| Compound | Space group | Case | Functional | Remark | Result |
|---|---|---|---|---|---|
| tetragonal Si8TaW3 | P4/mmm | neutral interstitial carbon, relative to the pure elements, supercell of 24 atoms | LAK | doubtful: it includes the strain energy of another functional's geometry | defect formation enthalpy ΔHf 4.24 eV |
| Be2YNbSi2 | P-3m1 | (11-20) surface, 7.5 Å film | DFT-PBE | - | workfunction 4.18 eV |
| TaSnSe4 | P-3m1 | - | r2SCAN+D3(BJ) | - | a 3.665 angstrom; length of lattice vector c 12.45 angstrom |
| hexagonal MoSe4Ta | P-6m2 | - | DFT (LDA) | - | density of states within about 0.4 eV of the Fermi energy 0.372 states/eV per atom |
| triclinic CdHg2S6Zn3 | P1 | - | DFT-r2SCAN | - | effective mass of electrons 0.14 mₑ |
| monoclinic GeSi18Sn | Cm | - | HSE06@PBE | - | calculated bandgap energy 0.78 eV |
| PtPdSi | Amm2 | neutral Pd-on-Pt antisite (4-fold site), 36-atom cell, from the pure elements | r2SCAN+rVV10 | doubtful: it includes the strain energy of another functional's geometry | defect formation enthalpy ΔHf 0.05 eV |
| L12 Fe3Ni | Pm-3m | neutral O interstitial, 32-atom cell | DFT-PBEsol | doubtful | total spin magnetic moment of the cell 47.94 μB; largest local spin magnetic moment μ_spin 2.038 μB |